Calculated properties

intermediate of the gas-phase ligand exchange Rh(acac)3 + BH3 → RhH(acac)2 + BH2OC(CH3)(CHC(CH3)(O)), singlet, with both the old and the new bonds; acac: acetylacetonate
functional: PBE0-D3(BJ)//ωB97X-D3(BJ)
remark: not checked against measurements
ΔH(298 K) relative to separated reactants: -88.7 kJ/mol